First-principles data

When BeSiO3 in #39 is calculated with r2SCAN0, the calculated bandgap is 8.81 eV.
We ran hybrid DFT (HSE06) on thallium(I) metaphosphate in #163 and found that its calculated bandgap is 3.18 eV.
We ran DFT (r2SCAN) on AlNaCs2F6 in #225 (nonmagnetic calculation) and found that its calculated bandgap is 8.01 eV.
We ran r2SCAN+rVV10 on La3ScSe6 in R-3c and found that its calculated bandgap is 1.38 eV.
We ran r2SCAN+rVV10 on HgCs2O2 in #139 and found that its calculated bandgap is 2.46 eV.
We ran hybrid DFT (HSE06) on CsGaO2 in Fd-3m and found that its calculated bandgap is 4.78 eV.
We ran hybrid DFT (HSE06) on AgCs3Te2 in #166 and found that its calculated bandgap is 2.50 eV.
When half-Heusler CdLiAs is calculated with hybrid DFT (HSE06), the calculated bandgap is 0.69 eV.
When Ba3Dy2O9B2 in #194 is calculated with hybrid DFT (HSE06) (remark: 4f levels left out), the calculated bandgap is 4.83 eV.
When ThPbF6 in #174 is calculated with hybrid DFT (HSE06), the calculated bandgap is 6.96 eV.
When Ba2MnTeO6 in Fm-3m is calculated with DFT (r2SCAN), the calculated bandgap is 0.88 eV.
When Pt3CaB in #99 is calculated with DFT (PBE), the calculated bandgap is 0.00 eV.